Simulation summary

Compound	Method	Energy relative to the initial configuration [eV]
ZrO2: monoclinic ZrO2 with 1 Nb added, and 1 O and 1 Zr removed, in charge state +1, structure 46653a	DFT-r2SCAN	-0.21
HfO2: polar orthorhombic HfO2 with 1 Si added, and 1 Hf and 2 O removed, in charge state +2, structure 99900b	PBEsol	-0.10
Si: silicon with 1 O and 2 H added, and 1 Si removed, structure 70c3cf	PBEsol	-0.93
AlN: AlN with 2 O added and 3 N removed, in charge state +2, structure f0d796	DFT-r2SCAN	-1.33
GaAs: GaAs with 1 As, 1 Zn and 1 H added, and 2 Ga removed, in charge state −2, structure 2443e4	DFT-r2SCAN	-3.75
SiO2: α-quartz with 2 N, 1 P and 1 H added, and 1 O and 1 Si removed, in charge state +1, structure 91e1f6	PBEsol	-2.62
Ge: germanium with 1 O, 2 P and 1 H added, and 2 Ge removed, in charge state +1, structure 9363b9	PBEsol	0.24
Al2O3: α-Al2O3 with 1 Mg and 2 H added, and 1 Al removed, in charge state +1, structure c7c1ae	PBEsol	-0.71
MoSe2: monolayer MoSe2 with 1 C, 1 O and 1 H added, and 1 Se removed, structure 67d259	PBEsol	0.84
TiN: the TiN(001) surface with 1 Cl, 1 O and 1 H added, and 1 Ti removed, structure 8b2ff9	PBEsol	-0.45
BN: monolayer hexagonal BN with 1 C, 1 O and 1 H added, and 1 B and 2 N removed, structure 51d35b	PBEsol	-2.32
GaN defect structure 891653 (atoms added: 1 F, 1 N and 1 Si, atoms removed: 1 Ga)	PBEsol	-0.57